r2SCAN+rVV10 gives Ba2Cu3 [R-3m] a modulus of rigidity (G) of 10 GPa and a tensile modulus of 28 GPa.